{"compound": "tetragonal ordered SnTe0.25S0.25Se0.5", "space_group": "P4/mmm, no. 123", "system": "(1,1) superlattice", "method": "PBEsol", "energy of formation [eV/atom]": -0.4}
{"compound": "tetragonal Li2SrTaNbO7", "space_group": "I4mm, no. 107", "system": "(1,1) superlattice", "method": "MS2", "remark": "doubtful: it includes the strain energy of another functional's geometry", "energy of formation [eV/atom]": -2.8}
{"compound": "Tl2O", "system": "sheet", "method": "r²SCAN", "energy of formation [eV/atom]": -0.7}
{"compound": "orthorhombic MoNiCuAl", "space_group": "Pmmm, no. 47", "method": "r²SCAN", "remark": "doubtful: it includes the strain energy of another functional's geometry", "energy of formation [eV/atom]": 0.0}